Calculated properties

tetragonal Ba2RuN2 in I4/mmm, No. 139 by r²SCAN => bulk over shear modulus 2.37, longitudinal sound speed 4.02 km/s, transverse sound speed 2.09 km/s, mean sound speed 2.34 km/s, Debye temperature 246 K, minimum lattice thermal conductivity 0.57 W/(m K)
rhombohedral Sc2MgPd4Al in R-3m, No. 166 by r²SCAN (remark: metallic, and in good metals electrons carry most of the heat) => bulk over shear modulus 3.13, longitudinal sound speed 4.98 km/s, transverse sound speed 2.36 km/s, mean sound speed 2.65 km/s, Debye temperature 311 K, minimum lattice thermal conductivity 0.84 W/(m K)
tetragonal Y2Ag3ZnAl4 in P-4m2, No. 115 by r²SCAN (remark: metallic, and in good metals electrons carry most of the heat) => bulk over shear modulus 2.41, longitudinal sound speed 4.93 km/s, transverse sound speed 2.55 km/s, mean sound speed 2.85 km/s, Debye temperature 315 K, minimum lattice thermal conductivity 0.77 W/(m K)
Nb5RhIr4 in P4/mmm by r²SCAN (remark: metallic, and in good metals electrons carry most of the heat) => bulk over shear modulus 2.58, longitudinal sound speed 5.37 km/s, transverse sound speed 2.72 km/s, mean sound speed 3.04 km/s, Debye temperature 361 K, minimum lattice thermal conductivity 0.95 W/(m K)
C9H11NO5 in P21 by r2SCAN+rVV10 => bulk over shear modulus 2.12, longitudinal sound speed 3.90 km/s, transverse sound speed 2.10 km/s, mean sound speed 2.34 km/s, Debye temperature 343 K, minimum lattice thermal conductivity 1.1 W/(m K)
orthorhombic Sc2Mo4Si5 in Ibam, No. 72 by r²SCAN (remark: metallic, and in good metals electrons carry most of the heat) => bulk over shear modulus 1.64, longitudinal sound speed 7.53 km/s, transverse sound speed 4.37 km/s, mean sound speed 4.85 km/s, Debye temperature 583 K, minimum lattice thermal conductivity 1.5 W/(m K)
orthorhombic Sc3Ga5 in Pnma, No. 62 by r²SCAN (remark: metallic, and in good metals electrons carry most of the heat) => bulk over shear modulus 2.31, longitudinal sound speed 4.95 km/s, transverse sound speed 2.59 km/s, mean sound speed 2.90 km/s, Debye temperature 329 K, minimum lattice thermal conductivity 0.82 W/(m K)
Cu4BiP10 in R3m by r²SCAN (remark: metallic, and in good metals electrons carry most of the heat) => bulk over shear modulus 1.66, longitudinal sound speed 5.80 km/s, transverse sound speed 3.35 km/s, mean sound speed 3.72 km/s, Debye temperature 420 K, minimum lattice thermal conductivity 1.0 W/(m K)
triclinic C11H11CaNO7 in P-1, No. 2 by r2SCAN+rVV10 => bulk over shear modulus 2.11, longitudinal sound speed 4.35 km/s, transverse sound speed 2.35 km/s, mean sound speed 2.62 km/s, Debye temperature 366 K, minimum lattice thermal conductivity 1.1 W/(m K)
LaCoIn2 in Cmcm by r²SCAN (remark: metallic, and in good metals electrons carry most of the heat) => bulk over shear modulus 2.19, longitudinal sound speed 3.76 km/s, transverse sound speed 2.01 km/s, mean sound speed 2.24 km/s, Debye temperature 238 K, minimum lattice thermal conductivity 0.55 W/(m K)
monoclinic Nb15MoO40F in C2, No. 5 by r²SCAN => bulk over shear modulus 2.61, longitudinal sound speed 7.53 km/s, transverse sound speed 3.79 km/s, mean sound speed 4.25 km/s, Debye temperature 526 K, minimum lattice thermal conductivity 1.5 W/(m K)
CaPtAuGe2 in P4/nmm by r²SCAN (remark: metallic, and in good metals electrons carry most of the heat) => bulk over shear modulus 4.22, longitudinal sound speed 3.76 km/s, transverse sound speed 1.60 km/s, mean sound speed 1.80 km/s, Debye temperature 199 K, minimum lattice thermal conductivity 0.53 W/(m K)
tetragonal YTiSn in P4/nmm, No. 129 by r²SCAN (remark: metallic, and in good metals electrons carry most of the heat) => bulk over shear modulus 1.81, longitudinal sound speed 4.89 km/s, transverse sound speed 2.76 km/s, mean sound speed 3.07 km/s, Debye temperature 316 K, minimum lattice thermal conductivity 0.69 W/(m K)
orthorhombic Ni5Pd in Pmmn, No. 59 by r²SCAN (remark: metallic, and in good metals electrons carry most of the heat) => bulk over shear modulus 2.26, longitudinal sound speed 5.82 km/s, transverse sound speed 3.07 km/s, mean sound speed 3.43 km/s, Debye temperature 455 K, minimum lattice thermal conductivity 1.3 W/(m K)
rhombohedral Ti2NbMo2 in R-3m, No. 166 by r²SCAN (remark: metallic, and in good metals electrons carry most of the heat) => bulk over shear modulus 3.10, longitudinal sound speed 5.74 km/s, transverse sound speed 2.73 km/s, mean sound speed 3.07 km/s, Debye temperature 359 K, minimum lattice thermal conductivity 0.96 W/(m K)
PrRhSi2 in Cmcm by r²SCAN (remark: metallic, and in good metals electrons carry most of the heat) => bulk over shear modulus 2.41, longitudinal sound speed 5.42 km/s, transverse sound speed 2.80 km/s, mean sound speed 3.14 km/s, Debye temperature 351 K, minimum lattice thermal conductivity 0.87 W/(m K)